Relaxed structures from a DFT study of W on Hf's site near the interface of amorphous HfO2 on monolayer WS2

They can include metastable forms and reference structures, such as a clean host or a free molecule. Learned potentials proposed many of the starting structures, and made any amorphous part.

A periodic cell (H16Hf91O192S64W33, charge +1, net moment 1 μB), relaxed in HSE06+D3(BJ):
396
Lattice="12.6809 10.9819 0 -12.6808 10.9819 0 0 0 19.6542" pbc="T T T"
S 1.391 1.443 1.545
S -3.363 4.169 1.519
S -0.184 4.171 1.53
S -4.97 6.923 1.499
S -1.776 6.909 1.489
S 1.396 6.923 1.522
S 7.705 6.926 1.509
S -9.699 9.695 1.52
S -6.555 9.691 1.534
S -3.367 9.684 1.498
S -0.175 9.685 1.485
S 2.983 9.688 1.522
S 6.126 9.685 1.537
S 9.308 9.692 1.515
S -8.144 12.431 1.546
S -4.982 12.425 1.505
S -1.775 12.427 1.516
S 1.395 12.422 1.524
S 4.541 12.426 1.533
S 7.706 12.423 1.509
S 10.908 12.428 1.535
S -6.562 15.162 1.534
S -3.369 15.151 1.517
S -0.191 15.154 1.509
S 2.967 15.165 1.538
S 6.126 15.163 1.52
S -1.785 17.895 1.485
S 1.392 17.911 1.502
S 4.54 17.929 1.539
S -0.181 20.675 1.488
S 2.965 4.179 1.567
S 4.533 6.944 1.562
W -3.376 6.016 3.045
W -4.963 8.755 3.046
W -1.766 8.751 3.021
W -3.383 11.509 3.037
W -3.379 16.994 3.045
W -0.195 16.993 3.047
W -1.765 19.734 3.023
W 1.39 19.74 3.047
W -0.194 0.513 3.081
W -1.781 3.277 3.082
W 1.383 3.264 3.11
W -6.546 6.017 3.067
W -0.197 6.012 3.064
W 2.966 6.015 3.1
W 6.136 6.016 3.082
W -8.129 8.767 3.084
W 1.394 8.761 3.056
W 4.551 8.772 3.093
W 7.714 8.755 3.058
W -9.717 11.507 3.098
W -6.549 11.51 3.083
W -0.192 11.501 3.061
W 2.963 11.509 3.089
W 6.131 11.512 3.081
W 9.296 11.514 3.055
W 1.383 14.249 3.083
W -8.128 14.252 3.106
W -4.962 14.252 3.062
W -1.782 14.255 3.069
W 4.551 14.256 3.084
W 7.717 14.253 3.059
W 2.965 17.001 3.075
S -3.381 4.198 4.612
S -0.206 4.201 4.637
S -4.953 6.935 4.602
S -1.798 6.934 4.586
S 1.378 6.938 4.625
S 4.56 6.938 4.642
S 7.733 6.933 4.612
S 9.327 9.649 4.557
S -9.723 9.66 4.629
S -6.529 9.671 4.628
S -3.358 9.653 4.55
S -0.193 9.665 4.576
S 2.961 9.674 4.635
S 6.148 9.679 4.637
S -4.952 12.423 4.612
S -1.813 12.402 4.592
S 1.37 12.419 4.634
S 4.546 12.428 4.638
S 7.718 12.43 4.617
S 10.871 12.412 4.61
S -6.527 15.172 4.633
S -3.372 15.173 4.612
S -0.203 15.182 4.614
S 2.968 15.179 4.633
S 6.144 15.174 4.621
S -1.793 17.909 4.574
S 1.378 17.915 4.61
S 4.556 17.912 4.628
S -0.191 20.626 4.587
S 1.371 1.423 4.652
S 2.972 4.192 4.662
S -8.127 12.416 4.652
H 8.998 9.996 6.676
H -3.839 10.053 6.701
H -1.253 8.157 6.935
H -1.387 18.556 6.857
H -3.776 3.42 7.046
O -0.364 7.942 7.229
O 11.78 10.712 7.182
O -0.851 13.534 7.163
H -3.772 14.415 7.186
O -3.655 10.739 7.344
O -0.855 10.665 7.27
O 9.022 10.684 7.346
O -0.839 2.602 7.375
H 6.308 5.492 7.44
O -0.572 18.623 7.36
O 2.452 2.566 7.525
Hf -2.096 12.1 7.503
Hf 10.539 12.158 7.49
O 2.417 13.77 7.475
H 6.159 16.477 7.46
O -6.002 6.307 7.562
O 6.838 6.289 7.581
O 2.078 10.768 7.592
O 3.757 6.341 7.664
O 1.37 15.985 7.657
O 8.842 13.804 7.805
O -7.307 14.845 7.806
O 3.534 17.577 7.788
O 1.431 4.931 7.946
O -8.453 9.923 7.887
O -3.842 13.822 7.946
O 5.236 14.876 7.865
O -10.83 9.994 7.966
O 5.105 12.033 8.105
O 4.205 9.226 8.239
Hf 0.591 9.718 8.179
Hf 3.523 4.27 8.318
O -7.538 12.158 8.303
Hf 0.579 14.128 8.332
Hf 3.412 15.602 8.329
Hf 0.073 6.294 8.402
Hf -9.64 11.731 8.444
O -1.496 15.829 8.445
Hf -0.056 20.427 8.391
Hf 0.66 3.062 8.519
O -1.434 5.051 8.462
O -5.192 8.998 8.519
Hf -9.481 8.31 8.622
O 7.435 8.929 8.598
Hf 3.091 12.205 8.56
Hf 6.619 13.657 8.63
Hf 5.878 10.23 8.737
Hf -6.05 13.6 8.717
Hf 0.055 17.044 8.652
O 1.569 7.87 8.8
W 3.585 7.577 8.912
Hf -6.767 10.26 8.888
O 1.21 18.735 9.098
O 7.436 11.675 9.214
O 1.05 1.264 9.296
Hf -5.522 7.064 9.263
O -5.232 11.676 9.294
O -3.598 6.407 9.421
Hf 7.291 6.883 9.372
Hf -3.621 10.03 9.431
Hf 9.04 9.99 9.411
O -2.302 11.715 9.424
O 10.378 11.699 9.391
O 0.943 12.458 9.387
O -3.413 17.389 9.418
O -1.995 19.837 9.433
O -2.13 8.773 9.464
O 7.523 15.334 9.544
Hf -3.009 4.439 9.627
O -7.437 8.114 9.563
O -5.168 15.495 9.641
Hf -3.017 15.359 9.688
O 3.376 2.985 9.827
O 5.344 7.564 9.752
O 3.249 14.008 9.804
O 0.68 15.358 9.978
O 3.541 5.557 10.115
O 0.493 9.856 10.182
O 3.588 16.465 10.252
O 0.333 20.859 10.344
O 0.903 3.876 10.398
O -0.206 6.625 10.353
O -9.566 11.157 10.353
O 3.084 11.231 10.37
O -1.522 3.195 10.501
O 5.975 13.505 10.483
O -6.655 13.57 10.587
O -1.475 14.145 10.606
O -0.41 17.602 10.601
O 5.701 10.508 10.666
O 3.026 19.307 10.742
O 3.109 8.086 10.841
O -6.952 10.616 10.828
Hf -2.495 7.42 10.921
O -4.32 8.505 10.905
O 8.476 8.474 10.882
O -6.27 6.166 11.025
O 8.576 13.63 11.007
O -4.069 13.671 11.01
Hf -2.418 18.332 11.005
Hf 0.939 8.141 11.198
Hf -11.536 11.578 11.207
Hf 1.157 11.605 11.199
Hf 0.858 19.15 11.24
O -2.301 5.398 11.307
O 6.689 6.199 11.335
O -3.821 10.916 11.338
O 8.867 10.902 11.29
Hf -2.359 12.534 11.329
Hf 10.303 12.559 11.281
Hf 4.546 17.95 11.254
Hf 7.087 11.995 11.352
O -2.376 16.31 11.414
Hf 2.788 3.92 11.493
Hf 4.702 6.611 11.548
Hf -5.574 12.048 11.459
Hf 3.016 14.928 11.577
Hf -5.766 15.144 11.649
Hf 6.852 15.105 11.552
Hf -0.393 4.72 11.735
Hf -0.422 15.665 11.722
Hf 3.989 10.067 11.776
Hf -8.681 10.183 11.907
O 1.531 5.474 12.105
O -1.019 8.257 12.098
O 1.519 16.267 12.139
O -0.656 0.807 12.197
O 4.89 4.519 12.243
O -0.653 11.72 12.218
O 1.792 13.277 12.191
O -1.047 19.343 12.183
O 1.903 2.173 12.267
O 5.213 8.496 12.449
O 1.965 10.103 12.385
O -10.721 10.167 12.448
O 4.946 15.135 12.366
O -7.517 8.574 12.494
Hf -4.437 9.296 12.806
Hf 8.29 9.267 12.783
O -4.475 4.656 13.013
O -3.393 7.395 13.007
O 6.875 13.335 13
O -3.347 18.362 13.038
O 1.458 7.856 13.072
O 7.066 10.797 13.074
O 4.477 11.43 13.052
O -8.2 11.568 13.139
O -5.821 13.427 13.074
O -4.413 15.632 13.13
O 3.77 17.464 13.108
O 1.536 18.826 13.061
O -5.574 10.879 13.204
O -2.881 12.67 13.307
O 9.806 12.675 13.269
O -0.342 3.556 13.373
O 3.771 6.569 13.434
O -0.388 14.545 13.446
O -2.724 9.818 13.533
O 9.938 9.85 13.577
O 2.834 4.004 13.704
O -0.525 6.123 13.673
O -0.499 17.136 13.706
O 2.855 14.945 13.789
Hf 1.825 17.036 14.036
Hf 1.792 6.065 14.077
Hf -1.622 7.934 14.056
Hf 11.18 11.367 14.14
Hf -1.603 18.94 14.114
Hf 1.379 2.571 14.223
O -6.633 5.938 14.196
Hf -1.507 11.337 14.163
Hf 1.33 13.57 14.206
O 6.041 6.038 14.28
Hf -7.676 7.692 14.334
Hf 8.536 13.964 14.269
Hf -4.612 6.273 14.4
Hf 5.127 7.909 14.387
O -5.504 8.305 14.396
O 7.275 8.323 14.438
Hf 1.595 9.426 14.397
Hf 5.885 11.805 14.386
Hf -4.115 13.98 14.362
Hf 1.607 20.411 14.423
Hf -6.8 11.894 14.487
Hf 4.698 15.41 14.493
Hf -4.588 17.259 14.456
Hf 4.629 4.574 14.552
O -0.437 9.579 14.551
O -0.415 20.606 14.553
O -10.925 11.489 14.725
O 1.703 11.488 14.664
O -9.115 9.07 14.85
O 3.533 9.085 14.892
O 4.82 13.413 15.149
Hf -1.122 4.753 15.2
O -2.678 6.16 15.153
O -7.865 13.534 15.178
Hf -1.091 15.756 15.23
O -2.654 17.155 15.216
O 0.927 4.517 15.348
O -0.211 1.737 15.373
O 1.331 7.534 15.425
O -0.227 12.706 15.396
O 0.975 15.525 15.372
O 1.321 18.513 15.408
O -2.495 3.243 15.45
O -4.872 4.502 15.494
O 7.529 12.708 15.493
O -2.474 14.241 15.514
O 3.51 16.861 15.472
O 5.747 10.171 15.558
O -5.157 12.761 15.587
O -4.864 15.516 15.568
O 3.306 5.658 15.665
O -6.971 10.326 15.715
O -2.496 11.508 15.837
O 10.215 11.515 15.836
O -2.723 8.689 15.889
O -2.641 19.67 15.919
O 2.274 13.525 16.149
O 2.29 2.577 16.162
O -7.416 7.807 16.36
O 5.222 7.782 16.438
O -0.696 6.489 16.474
O -4.824 6.914 16.473
O 7.87 6.947 16.541
O -0.657 17.453 16.539
Hf -5.606 8.885 16.593
O 5.302 15.45 16.603
Hf 7.069 8.887 16.657
O -11.006 9.647 16.684
O 1.632 9.64 16.693
Hf 1.28 11.664 16.74
O -7.38 15.516 16.669
Hf -11.364 11.679 16.762
Hf 3.853 9.444 16.905
Hf -8.763 9.493 16.862
Hf -1.432 2.06 17.061
Hf -2.509 7.093 17.123
Hf -1.445 13.038 17.084
Hf -8.429 13.441 17.142
Hf 4.253 13.371 17.107
O -0.852 4.046 17.178
O -4.599 10.507 17.187
O 8.11 10.492 17.155
O -0.818 15.013 17.206
Hf -2.458 18.082 17.178
Hf 1.233 3.975 17.328
Hf -5.463 5.045 17.323
Hf 0.809 7.689 17.303
O -9.313 11.5 17.336
O 3.35 11.471 17.317
Hf 1.253 14.92 17.341
Hf 0.867 18.676 17.3
Hf -2.429 10.162 17.375
Hf 10.303 10.165 17.377
O -0.616 11.08 17.443
Hf -5.452 16.055 17.39
O 12.098 11.095 17.452
Hf 7.783 12.509 17.466
Hf 3.824 16.938 17.464
Hf 3.796 5.944 17.564
Hf -4.932 12.522 17.555
O 3.094 18.863 17.818
O 3.036 7.879 17.885
O 5.84 12.471 17.899
O 1.688 16.86 17.884
O 0.566 2.201 18.041
O 1.602 5.891 17.953
O -1.078 8.43 17.966
O -6.869 12.562 17.978
O -1.011 19.428 17.987
O 3.253 3.96 18.132
O 5.629 9.559 18.133
O 0.577 13.144 18.054
O 7.826 14.384 18.119
O 3.288 14.93 18.052
O -3.517 5.633 18.235
O -7.014 9.395 18.169
O -2.933 12.223 18.227
O 9.756 12.233 18.205
O -4.823 14.408 18.173
O -3.722 8.486 18.265
O 9.033 8.523 18.312
O -3.487 16.638 18.287
H 5.774 10.487 18.383
O -6.991 6.058 18.52
H -3.14 4.853 18.647
O 5.696 6.052 18.595
H -6.821 10.247 18.574
H -3.121 15.845 18.685
H -6.828 6.849 19.039
H 5.861 6.756 19.224
H -3.848 8.34 19.203
H 8.951 8.399 19.258

A periodic cell (H16Hf91O192S64W33), relaxed in HSE06+D3(BJ):
396
Lattice="12.6809 10.9819 0 -12.6808 10.9819 0 0 0 19.6542" pbc="T T T"
S -3.397 4.177 1.539
S -0.224 4.179 1.543
S -5.002 6.937 1.519
S -1.814 6.922 1.508
S 1.358 6.932 1.528
S 7.673 6.936 1.521
S -9.736 9.699 1.537
S -3.404 9.7 1.525
S -0.216 9.694 1.503
S 2.946 9.697 1.531
S 9.271 9.707 1.544
S -5.009 12.431 1.523
S -1.812 12.437 1.543
S 1.354 12.43 1.541
S 4.507 12.434 1.546
S 7.676 12.431 1.531
S -6.594 15.174 1.538
S -3.401 15.164 1.532
S -0.224 15.164 1.531
S 6.094 15.17 1.537
S -1.818 17.907 1.508
S 1.358 17.917 1.524
S -0.22 20.68 1.51
S 1.352 1.448 1.556
S 2.927 4.186 1.567
S 4.501 6.949 1.562
S -6.587 9.696 1.551
S 6.093 9.695 1.551
S -8.178 12.435 1.552
S 10.869 12.435 1.558
S 2.93 15.17 1.558
S 4.504 17.934 1.556
W -1.802 8.764 3.043
W -1.803 19.744 3.05
W -0.23 0.521 3.098
W -1.815 3.285 3.103
W 1.347 3.273 3.118
W -6.58 6.026 3.082
W -3.412 6.024 3.064
W -0.23 6.022 3.076
W 2.93 6.023 3.102
W 6.099 6.025 3.088
W -8.163 8.775 3.1
W -4.998 8.766 3.07
W 1.357 8.768 3.067
W 4.515 8.777 3.099
W 7.678 8.762 3.075
W -9.752 11.515 3.109
W -6.584 11.52 3.095
W -3.417 11.523 3.07
W -0.23 11.506 3.083
W 2.927 11.517 3.1
W 6.095 11.52 3.096
W 9.261 11.524 3.084
W -8.164 14.26 3.107
W -4.998 14.262 3.073
W -1.816 14.268 3.09
W 1.347 14.253 3.104
W 4.517 14.26 3.1
W 7.684 14.262 3.079
W -3.415 17.006 3.063
W -0.23 17.002 3.07
W 2.932 17.005 3.096
W 1.354 19.748 3.069
S -3.415 4.207 4.633
S -0.236 4.213 4.65
S -4.988 6.943 4.622
S -1.831 6.943 4.598
S 1.347 6.947 4.635
S 4.521 6.942 4.65
S 7.692 6.939 4.626
S -9.756 9.673 4.645
S -6.567 9.683 4.646
S -3.391 9.664 4.581
S -0.225 9.662 4.6
S 2.926 9.679 4.643
S 6.108 9.684 4.649
S 9.284 9.656 4.584
S -4.995 12.439 4.63
S -1.839 12.424 4.623
S 1.333 12.416 4.646
S 7.678 12.439 4.64
S 10.841 12.42 4.637
S -6.568 15.181 4.638
S -3.413 15.184 4.627
S -0.237 15.19 4.639
S 6.109 15.184 4.636
S -1.831 17.917 4.597
S 1.346 17.922 4.631
S 4.524 17.92 4.643
S -0.226 20.637 4.61
S 1.338 1.434 4.66
S 2.94 4.199 4.663
S -8.162 12.429 4.658
S 4.512 12.432 4.653
S 2.938 15.178 4.654
H 8.987 10.103 6.697
H -3.658 10.195 6.708
H -1.354 7.468 6.966
H -1.41 18.486 6.959
H -3.68 3.402 7.119
O -1.053 10.621 7.208
H -3.714 14.437 7.165
O -0.675 2.576 7.319
O 11.847 10.674 7.265
O 2.512 13.126 7.281
O -0.641 13.54 7.316
O 2.595 2.351 7.411
O -0.478 7.554 7.353
O 9.104 10.787 7.359
O -3.689 10.893 7.367
O -0.548 18.555 7.376
H 6.256 5.448 7.493
Hf 10.66 12.18 7.545
H 6.297 16.411 7.48
O -5.981 6.303 7.584
O 6.706 6.301 7.589
O 1.672 10.187 7.623
Hf -2.045 12.233 7.554
O 1.579 15.823 7.631
O 1.592 4.798 7.705
O 3.622 17.658 7.697
O -7.315 14.823 7.833
O 5.296 14.855 7.822
O 3.696 6.479 7.866
O -8.405 9.893 7.879
O -3.76 13.828 7.916
O 8.953 13.792 7.882
O -10.79 9.888 7.999
O 4.101 9.593 8.15
O 5.143 11.957 8.162
Hf 0.028 9.409 8.269
Hf 2.98 11.508 8.328
O -7.511 12.13 8.335
Hf 1.011 13.91 8.32
Hf 3.577 15.746 8.31
O -1.663 15.994 8.34
Hf 0.893 2.907 8.413
Hf 3.548 4.348 8.381
O -1.627 5.059 8.363
Hf -9.581 11.637 8.423
Hf -0.029 20.326 8.427
O -5.137 9.012 8.504
O 7.561 8.973 8.489
Hf 0.135 5.909 8.604
Hf 0.091 16.864 8.587
Hf -9.452 8.301 8.656
Hf 6.542 13.542 8.651
Hf -6.023 13.588 8.728
W 3.416 7.898 8.876
Hf -6.72 10.249 8.89
Hf 5.931 10.171 8.865
O 1.416 7.638 9.023
O 1.273 18.573 9.073
O 1.016 1.146 9.31
Hf 7.251 7.021 9.295
Hf -5.487 7.094 9.269
O 7.462 11.645 9.273
O -5.197 11.683 9.316
O 1.024 12.215 9.331
O -3.601 6.43 9.439
O -2.022 8.837 9.407
Hf -3.582 10.077 9.416
Hf 9.075 10.054 9.417
O 10.425 11.719 9.445
O -3.526 17.433 9.437
O -1.984 19.852 9.442
O -2.25 11.741 9.456
Hf -3.049 4.427 9.603
O -7.391 8.139 9.591
O 5.401 8.129 9.611
O 2.945 14.261 9.624
O 7.502 15.305 9.556
O -5.155 15.395 9.599
Hf -3.037 15.41 9.636
O 2.985 2.99 9.771
O 0.533 4.283 9.905
O 0.539 15.291 9.892
O 0.397 9.832 10.242
O 3.712 16.557 10.204
O 3.741 5.288 10.255
O -9.536 11.163 10.374
O 3.107 11.211 10.357
O 0.425 20.717 10.391
O -0.385 6.627 10.477
O 5.925 13.503 10.512
O -0.476 17.563 10.48
O -1.584 3.198 10.607
O -6.701 13.55 10.582
O -1.57 14.187 10.622
O 3.017 8.351 10.772
O -6.915 10.596 10.825
O 5.731 10.586 10.782
O 3.051 19.298 10.776
Hf -2.456 7.39 10.915
O -4.244 8.542 10.868
O 8.436 8.521 10.872
Hf -2.447 18.36 10.971
O -6.202 6.209 11.058
O 6.481 6.185 11.093
O -4.127 13.636 11.064
O 8.536 13.608 11.067
Hf 4.583 6.931 11.183
Hf 0.841 8.139 11.178
Hf -11.527 11.512 11.226
Hf 1.155 11.579 11.194
Hf 0.883 18.96 11.21
O -2.377 5.384 11.34
Hf -8.061 7.01 11.302
O -3.803 10.925 11.345
O 8.865 10.911 11.33
Hf 10.291 12.551 11.341
Hf 7.093 12.035 11.425
Hf -2.38 12.559 11.357
O -2.408 16.348 11.397
Hf -5.576 12.047 11.486
Hf 2.974 15.005 11.486
Hf 6.853 15.125 11.545
Hf 3.055 3.877 11.62
Hf -5.79 15.143 11.623
Hf -0.46 4.684 11.69
Hf -0.47 15.672 11.66
Hf -8.645 10.215 11.927
Hf 4.002 10.195 11.866
O 1.514 16.405 11.996
O 1.545 5.221 12.06
O -1.058 8.33 12.132
O 1.794 13.317 12.123
O -0.657 0.761 12.218
O 1.801 2.238 12.2
O -0.648 11.759 12.231
O -1.035 19.265 12.162
O 4.908 15.201 12.313
O 1.967 10.161 12.426
O -7.702 15.127 12.436
O -7.469 8.612 12.529
O 5.16 8.572 12.459
O -10.62 10.249 12.528
Hf -4.406 9.287 12.789
Hf 8.263 9.292 12.781
O -4.485 4.669 13.031
O -3.391 7.393 12.998
O 1.499 7.824 13.003
O 6.846 13.394 13.048
O -3.389 18.384 13.025
O 3.754 6.475 13.081
O -8.114 11.643 13.101
O 4.469 11.596 13.089
O -5.764 13.392 13.112
O -4.445 15.663 13.101
O 3.776 17.514 13.134
O 1.539 18.869 13.06
O 7.085 10.846 13.158
O -5.545 10.851 13.217
O -2.86 12.683 13.341
O 9.799 12.664 13.322
O -0.397 3.55 13.399
O -0.362 14.585 13.399
O -0.511 6.124 13.611
O -2.726 9.825 13.564
O 9.94 9.833 13.57
O 2.801 15.018 13.717
O -0.471 17.152 13.7
O 2.861 3.941 13.794
Hf 1.831 6.037 13.981
Hf 1.806 17.06 14.011
Hf -1.623 7.929 14.068
Hf -1.615 18.939 14.093
Hf 1.333 2.576 14.203
O 6.055 5.947 14.229
O -6.64 5.955 14.197
Hf -1.489 11.335 14.163
Hf 11.174 11.348 14.168
Hf 1.333 13.588 14.161
Hf 4.984 7.689 14.27
Hf 8.537 13.992 14.291
Hf -4.613 6.28 14.401
Hf -7.653 7.728 14.364
O -5.484 8.305 14.412
O 7.179 8.318 14.387
Hf 1.6 9.418 14.363
Hf 5.886 11.886 14.429
Hf -4.11 14.006 14.351
Hf -4.602 17.284 14.449
Hf 1.62 20.43 14.429
Hf 4.706 4.435 14.528
Hf -6.739 11.876 14.503
Hf 4.662 15.455 14.456
O -0.428 9.565 14.566
O 1.697 11.501 14.644
O -0.412 20.588 14.551
O -10.951 11.514 14.737
O 3.56 9.094 14.793
O -9.098 9.102 14.872
O -2.676 6.162 15.137
Hf -1.106 4.766 15.16
O -7.846 13.459 15.242
O 4.806 13.493 15.152
Hf -1.085 15.777 15.218
O -2.651 17.18 15.184
O 0.957 4.547 15.328
O -0.231 1.748 15.39
O 1.378 7.514 15.354
O -0.223 12.738 15.368
O 0.971 15.542 15.354
O 1.365 18.519 15.402
O -2.493 3.268 15.468
O -4.866 4.525 15.51
O 3.484 5.856 15.464
O 7.533 12.746 15.535
O -2.461 14.266 15.507
O 3.485 16.853 15.478
O -5.127 12.784 15.609
O -4.844 15.538 15.573
O -6.945 10.306 15.721
O 5.696 10.337 15.678
O -2.477 11.517 15.841
O -2.745 8.699 15.9
O 10.032 8.708 15.925
O 10.196 11.521 15.852
O 2.279 13.553 16.113
O 2.273 2.575 16.172
O 5.219 7.815 16.318
O -0.687 6.554 16.378
O -7.405 7.806 16.387
O -4.81 6.92 16.492
O 7.862 6.988 16.527
Hf 7.018 8.915 16.542
O -0.647 17.476 16.503
Hf -5.578 8.891 16.613
O 1.657 9.654 16.616
O 5.307 15.496 16.608
O -11.001 9.663 16.686
Hf 1.294 11.686 16.704
O -7.37 15.509 16.657
Hf 3.886 9.492 16.815
Hf -11.381 11.695 16.774
Hf -8.754 9.501 16.884
Hf -1.453 2.089 17.064
Hf -2.495 7.098 17.116
Hf -1.429 13.058 17.068
Hf 4.252 13.408 17.109
O -0.845 4.089 17.157
Hf 0.837 7.717 17.224
O -4.584 10.524 17.212
O 8.091 10.462 17.2
Hf -8.435 13.418 17.179
O -0.813 15.038 17.198
Hf -2.437 18.107 17.169
Hf 1.23 3.981 17.313
Hf -5.456 5.052 17.337
O 3.349 11.496 17.294
Hf 1.258 14.942 17.316
Hf 0.885 18.688 17.289
Hf -2.409 10.173 17.371
Hf 10.298 10.176 17.401
O -0.593 11.091 17.427
O -9.323 11.505 17.374
Hf -5.456 16.086 17.383
Hf 3.815 5.994 17.452
O 12.09 11.115 17.459
Hf 7.763 12.498 17.501
Hf 3.839 16.948 17.464
Hf -4.915 12.546 17.576
O 1.633 5.923 17.845
O 3.062 7.909 17.798
O 3.104 18.878 17.83
O -1.054 8.434 17.941
O 5.823 12.539 17.936
O 1.694 16.873 17.882
O -6.859 12.556 18.005
O 0.587 13.164 18.025
O -0.96 19.434 17.97
O 0.543 2.226 18.051
O 3.257 4.013 18.072
O 5.627 9.411 18.135
O 7.856 14.387 18.116
O 3.285 14.945 18.056
O -3.497 5.647 18.247
O -6.998 9.417 18.181
O 9.751 12.235 18.218
O -2.914 12.261 18.225
O -4.854 14.439 18.189
O -3.692 8.496 18.278
O -3.48 16.649 18.253
O 9.158 8.527 18.381
O -6.984 6.061 18.545
O 5.67 6.151 18.534
H 5.818 10.266 18.535
H -3.122 4.861 18.65
H -6.804 10.278 18.568
H -3.115 15.853 18.645
H 5.819 6.979 18.997
H -6.821 6.841 19.08
H -3.813 8.344 19.216
H 9.164 8.367 19.324
